Computed values

With HSE06 hybrid DFT, we obtain for the (0001) surface plane of ScPd3Au3 (R-3, #148) (thickness t = 9.3 Å) (remark: doubtful: it includes the strain energy of another functional's geometry) a surface energy per unit area of 1.04 J m⁻².
With rVV10, we obtain for a 2D sheet of ordered PtSe1.5Te0.5 (P21/m, #11) (2 ML) a cleavage energy of 0.63 J m⁻².
With r2SCAN+SOC, we obtain for Cu substituting for Ga in La2InGa (P4/mmm) (1 in 8) an average DOS within approximately ±0.4 eV of the Fermi level of 0.643 states/eV per atom.
Calculations on a (010)-oriented slab of Nb3Pd (~9 Å slab cut parallel to {110} of the cubic parent structure, with Zr occupying the outermost Nb sites) with DFT (PBEsol) yield an average DOS within approximately ±0.2 eV of the Fermi level of 1.267 states/eV per atom.
With HSE06 hybrid DFT, we obtain for the point defect K_Sr in Sr2CaPd4In3 (C222, #21) (sublattice concentration 1/6) an average DOS within approximately ±0.4 eV of the Fermi level of 0.432 states/eV per atom.
Calculations on the (110) surface plane of Sr2ZnPAs (Cmc21, #36) (thickness t = 16.3 Å) with DFT (PBEsol) yield an EA of 2.02 eV.
With DFT-LDA, we obtain for Fe (P6/mmm) a magnetization M of 0.00 μB/atom. Measurements on Fe (cubic) find a saturation moment per atom of 2.22 μB (low temperature).
Calculations on a 2D sheet of KSnFBr2 (P21/m, #11) (number of layers: 1) with SCAN yield a calculated min. direct gap of 3.591 eV.
Calculations on the (001) surface of SrH4N2 (I41/amd) (10.9 Å film) with HSE06 hybrid DFT yield a calculated min. direct gap of 3.397 eV.
Calculations on the point defect V_Pt^0 (next to 3 Pt) in Ba2Pt3Ga (Pmm2, #25) (supercell size: 24 atoms) with r2SCAN meta-GGA yield an average DOS within approximately ±0.4 eV of the Fermi level of 0.430 states/eV per atom.
With MACE-MPA-0 (machine-learned potential), we obtain for the point defect W_Pu in cubic Laves phase PuPt2 (sublattice concentration 1/8) a ΔE_sub of 3.87 eV.
Calculations on the point defect Ni_Pd^0 in Hf2PdNiSi4 (Pm, #6) (supercell size: 32 atoms) with HSE06 hybrid DFT yield an average DOS within approximately ±0.4 eV of the Fermi level of 0.374 states/eV per atom.